Computed values

DFT-r2SCAN predicts that monoclinic Ba3Au3Ga in C2/m has an elastic stiffness constant C11 of 43.7 GPa, an elastic stiffness constant C12 of 25.0 GPa, an elastic stiffness constant C13 of 23.0 GPa, an elastic stiffness constant C22 of 60.2 GPa, an elastic stiffness constant C23 of 28.7 GPa and an elastic stiffness constant C33 of 41.8 GPa.